Calculated properties

formula  case  method  remark  result
amorphous HfO₂ with no terminating surface groups  reaction Ru(dmbd)(CO)3 → Ru(dmbd)(CO)2* + CO (Ru(dmbd)(CO)3 = tricarbonyl(2,3-dimethylbutadiene)ruthenium), surface cell area 1.19 nm²  rev-vdW-DF2//r²SCAN+rVV10  r2SCAN+rVV10 missed its lab check on barriers; a lower path may exist; one patch of a glass that a learned potential made  activation energy from the adsorbed state 1.32 eV; TS energy relative to separated reactants 0.29 eV
amorphous SiO₂ surface bearing 4.1 OH groups per nm²  (cyclopentadienyl)tris(dimethylamido)zirconium adsorbed on a full inhibitor layer of (dimethylamino)trimethylsilane (bound by SiMe3(NMe2) + H* → SiC3H9* + C2H7N; 2.8 per nm²), less one molecule per cell,, surface cell area 1.45 nm²  optB88-vdW//r²SCAN+rVV10  not checked against measurements; one patch of a glass that a learned potential made; the slab has a lower form  energy change on adsorption of the intact molecule (negative if bound) -1.04 eV